r2SCAN+U+rVV10 run on monoclinic cesium cobalt rhodium chloride CsCoRhCl₆ (C2, monoclinic) finished: DOS effective mass m_d* of the conduction band = 15 m₀, 300 K effective density of conduction-band states N_C = 1.4e+21 cm⁻³, energy offset of the next same-spin conduction band = 0.01 eV, energy offset to the CBM of the other spin channel = 0.01 eV, effective mass of holes = 6.7 m₀, m*_DOS,h = 4.8 m₀
r2SCAN+rVV10 run on trigonal potassium yttrium zinc bromide KYZnBr₆ (P3̄1c, trigonal) finished: DOS effective mass m_d* of the conduction band = 1.8 m₀, 300 K effective density of conduction-band states N_C = 6.3e+19 cm⁻³, energy of the next conduction band above the lowest one = 0.00 eV, effective mass of holes = 5.2 m₀, m*_DOS,h = 8.8 m₀, N_v at 300 K = 6.6e+20 cm⁻³